{"compound": "otherwise H-covered 4H-SiC(000-1)", "system": "reaction SiHCl(g) → SiHCl* (addition to dangling bonds; the Si atom bridges the two sites) at two neighbouring top atoms (bare C and bare C), 0.98 nm² cell", "method": "transition-state theory on rev-vdW-DF2//r2SCAN+rVV10", "remark": "r2SCAN+rVV10 missed its lab check on barriers; a spin crossing wasn't calculated; the saddle may be that of another motion", "log10 of the rate coefficient in s⁻¹ for crossing the barrier out of the adsorbed state at 1100 °C": 11.9, "log10 of the rate coefficient in s⁻¹ for crossing the barrier out of the adsorbed state at 1350 °C": 12.0, "log10 of the rate coefficient in s⁻¹ for crossing the barrier out of the adsorbed state at 1600 °C": 12.0}
{"compound": "otherwise clean Si(001)-(2×1) with a Ge top layer", "system": "reaction H* + H* → H2(g) (recombinative desorption) at the two atoms of one dimer (Ge-H and Ge-H), 2.36 nm² cell", "method": "transition-state theory on HSE06-D3(BJ)//r2SCAN+rVV10", "remark": "r2SCAN+rVV10 missed its lab check on barriers; a higher saddle may lie on the way; other bonds change too; the surface rearranged as it relaxed", "log10 of k in 1/s for the activated step at a temperature of 400 °C": -0.9, "log10 of k in 1/s for the activated step at a temperature of 600 °C": 2.4, "log10 of k in 1/s for the activated step at a temperature of 800 °C": 4.5, "log10 of k in 1/s for the activated step at a temperature of 1000 °C": 6.0}
{"compound": "α-cristobalite SiO2(101) with 4.9 single silanols per nm²", "system": "reaction O-AlEt2* → O-Al(CH2CH2)* + C2H6 (hydrogen transfer between ligands; following O-H* + AlEt3 → O-AlEt2* + C2H6; the grafted Al is bonded to one O and one OH of the surface), 1.63 nm² cell", "method": "transition-state theory on rev-vdW-DF2//r2SCAN+rVV10", "remark": "not checked against measurements; a lower path may exist", "log10 of k in 1/s for the activated step at a temperature of 100 °C": -25.1, "log10 of k in 1/s for the activated step at a temperature of 200 °C": -17.0, "log10 of k in 1/s for the activated step at a temperature of 300 °C": -11.8, "log10 of k in 1/s for the activated step at a temperature of 400 °C": -8.1}
{"compound": "hydroxylated α-Al2O3(0001), with 15.3 bridging OH per nm²", "system": "reaction O-AlMe(OiPr)* + H2O → O-Al(OH)(OiPr)* + CH4 (co-reactant's ligand exchange; following O-H* + AlMe2(OiPr) → O-AlMe(OiPr)* + CH4; the grafted Al is bonded to one O and one OH of the surface), 1.37 nm² cell", "method": "transition-state theory on ωB97M-V//r2SCAN+rVV10", "remark": "r2SCAN+rVV10 missed its lab check on barriers", "log10 of the rate coefficient in s⁻¹ for crossing the barrier out of the adsorbed state at 300 °C": 5.8, "log10 of the rate coefficient in s⁻¹ for crossing the barrier out of the adsorbed state at 400 °C": 6.8}
{"compound": "otherwise H-covered Si(001)-2×1", "system": "reaction Cl* + H* → HCl(g) (recombinative desorption; both atoms leave one Si atom) with both atoms from the first of two neighbouring top atoms that aren't dimerised (SiH-Cl and SiH-H), 2.36 nm² cell", "method": "transition-state theory on ωB97M-V//r2SCAN+rVV10 with a CCSD(T) cluster correction", "remark": "r2SCAN+rVV10 missed its lab check on barriers", "log10 of k in 1/s for the activated step at a temperature of 400 °C": -7.7, "log10 of k in 1/s for the activated step at a temperature of 600 °C": -2.8, "log10 of k in 1/s for the activated step at a temperature of 800 °C": 0.4, "log10 of k in 1/s for the activated step at a temperature of 1000 °C": 2.5}
{"compound": "Mo(110) with 3.6 F per nm² on its terrace", "system": "etch step *MoF2 + *F → MoF3(g) (the Mo is an adatom, and takes F from the terrace), 1.12 nm² cell", "method": "transition-state theory on r2SCAN+rVV10", "remark": "not checked against measurements; the products lie above the transition state", "log10 of the rate constant of the barrier-crossing step at 25 °C, with k in s⁻¹": -1.0, "log10 of the rate constant of the barrier-crossing step at 250 °C, with k in s⁻¹": 5.0, "log10 of the rate constant of the barrier-crossing step at 600 °C, with k in s⁻¹": 8.2}
{"compound": "clean Si(001) 2×1", "system": "reaction In (second layer) + Si (top layer) → In (top layer) + Si (second layer) (direct exchange between the top two layers; the two bonded atoms swap places directly, with no adatom or vacancy to help), 2.36 nm² cell", "method": "transition-state theory on rev-vdW-DF2//r2SCAN+rVV10", "remark": "not checked against measurements; the surface rearranged as it relaxed", "log10 of k in 1/s for the activated step at a temperature of 400 °C": 7.5, "log10 of k in 1/s for the activated step at a temperature of 600 °C": 8.9, "log10 of k in 1/s for the activated step at a temperature of 800 °C": 9.7, "log10 of k in 1/s for the activated step at a temperature of 1000 °C": 10.3}
{"compound": "(001)-(2×1) surface of Ge0.875Sn0.125 strained to germanium (−1.9%), hydrogen-terminated away from the reaction site", "system": "reaction Cl* + H* → HCl(g) (recombinative desorption) at the two atoms of one dimer (Ge-Cl and Ge-H), 2.56 nm² cell", "method": "transition-state theory on HSE06-D3(BJ)//r2SCAN+rVV10", "remark": "r2SCAN+rVV10 missed its lab check on barriers; one random arrangement of the alloy; the products lie above the transition state", "log10 of k in 1/s for the activated step at a temperature of 300 °C": -1.8, "log10 of k in 1/s for the activated step at a temperature of 400 °C": 0.4, "log10 of k in 1/s for the activated step at a temperature of 500 °C": 2.1}
{"compound": "clean strained Si(001)-(2×1), ε∥ = −3.0%", "system": "reaction Ga (second layer) + Si (top layer) → Ga (top layer) + Si (second layer) (direct exchange between the top two layers; the two bonded atoms swap places directly, with no adatom or vacancy to help), 2.22 nm² cell", "method": "transition-state theory on HSE06-D3(BJ)//r2SCAN+rVV10", "remark": "not checked against measurements; its electronic state is in doubt", "log10[k(400 °C)/s⁻¹], starting from an intermediate": 5.7, "log10[k(600 °C)/s⁻¹], starting from an intermediate": 7.5, "log10[k(800 °C)/s⁻¹], starting from an intermediate": 8.6, "log10[k(1000 °C)/s⁻¹], starting from an intermediate": 9.3}
{"compound": "otherwise H-covered Si(001)-2×1, with one Sb atom just under the site", "system": "reaction Si2H6(g) → SiH3* + SiH3* (dissociative adsorption) at the two atoms of one dimer (bare Si and bare Si), 2.36 nm² cell", "method": "transition-state theory on r2SCAN+rVV10", "remark": "this method missed its lab check on barriers; a lower path may exist", "log10 of the rate coefficient in s⁻¹ for crossing the barrier out of the adsorbed state at 800 °C": 5.7, "log10 of the rate coefficient in s⁻¹ for crossing the barrier out of the adsorbed state at 1000 °C": 6.7}
{"compound": "clean Si(001)-(2×1) with its surface layer replaced by Ge", "system": "reaction C (adatom) + Ge (top layer) → C (top layer) + Ge (adatom) (an adatom's exchange into the top layer), 2.36 nm² cell", "method": "transition-state theory on rev-vdW-DF2//r2SCAN+rVV10", "remark": "not checked against measurements", "log10 of k in 1/s for the activated step at a temperature of 400 °C": 6.4, "log10 of k in 1/s for the activated step at a temperature of 600 °C": 7.9, "log10 of k in 1/s for the activated step at a temperature of 800 °C": 8.8, "log10 of k in 1/s for the activated step at a temperature of 1000 °C": 9.4}
{"compound": "β-Si3N4(0001) surface with 6.0 F atoms and 6.0 NH groups per nm²", "system": "etch step (*N)2SiF2 + HF(g) → (*N)SiF3 + *NH (HF breaking the Si-N back bond; once the site has reacted with 1 HF; the site also has a dative bond to *NH2), 1.50 nm² cell", "method": "transition-state theory on HSE06-D3(BJ)//r2SCAN+rVV10 with a CCSD(T) cluster correction", "remark": "r2SCAN+rVV10 missed its lab check on barriers; a lower adsorbed state, with the proton already passed, may exist", "common logarithm of the rate coefficient in s⁻¹ for crossing the barrier from the adsorbed state at 25 °C": -5.8, "common logarithm of the rate coefficient in s⁻¹ for crossing the barrier from the adsorbed state at 250 °C": 1.8}
{"compound": "hydroxylated wurtzite ZnO(0001), with 5.6 bridging OH per nm²", "system": "reaction O-H* + In(NMe2)3 → O-In(NMe2)2* + HNMe2 (first ligand exchange), 1.08 nm² cell", "method": "transition-state theory on r2SCAN+rVV10", "remark": "this method missed its lab check on barriers; the polar slab has an unscreened field; the products lie above the transition state", "log10 of the rate coefficient in s⁻¹ for crossing the barrier out of the adsorbed state at 100 °C": 6.3, "log10 of the rate coefficient in s⁻¹ for crossing the barrier out of the adsorbed state at 200 °C": 7.8, "log10 of the rate coefficient in s⁻¹ for crossing the barrier out of the adsorbed state at 300 °C": 8.7, "log10 of the rate coefficient in s⁻¹ for crossing the barrier out of the adsorbed state at 400 °C": 9.3}
{"compound": "otherwise clean Ge(001)-2×1, strained by +1.5% in its plane", "system": "reaction Cl* + H* → HCl(g) (recombinative desorption) at neighbouring atoms of two dimers in one row (Ge-Cl and Ge-H), 2.64 nm² cell", "method": "transition-state theory on rev-vdW-DF2//r2SCAN+rVV10", "remark": "r2SCAN+rVV10 missed its lab check on barriers; the products lie above the transition state", "log10 of k in 1/s for the activated step at a temperature of 300 °C": 2.8, "log10 of k in 1/s for the activated step at a temperature of 400 °C": 4.3, "log10 of k in 1/s for the activated step at a temperature of 500 °C": 5.4}
{"compound": "clean β-Ga2O3(010)", "system": "ligand transfer O* + SO2Cl2 → O-SO2Cl* + Cl*, which hands Cl to a top Ga atom (originally bonded to 3 O), 1.37 nm² cell", "method": "transition-state theory on r2SCAN+rVV10", "remark": "not checked against measurements; the surface is metastable, as it has a lower form", "log10 of the unimolecular rate constant in s⁻¹ at 150 °C, adsorbed state to transition state": 7.3, "log10 of the unimolecular rate constant in s⁻¹ at 250 °C, adsorbed state to transition state": 8.2, "log10 of the unimolecular rate constant in s⁻¹ at 350 °C, adsorbed state to transition state": 8.8}
{"compound": "otherwise clean InP(001)-2×4 with mixed dimers", "system": "reaction CH3* + H* → CH4(g) (recombinative desorption) at the two atoms of one dimer (In-CH3 and P-H), 2.77 nm² cell", "method": "transition-state theory on RPBE//r2SCAN+rVV10", "remark": "r2SCAN+rVV10 missed its lab check on barriers", "log10 of k in 1/s for the activated step at a temperature of 400 °C": 1.5, "log10 of k in 1/s for the activated step at a temperature of 550 °C": 3.5, "log10 of k in 1/s for the activated step at a temperature of 700 °C": 5.0}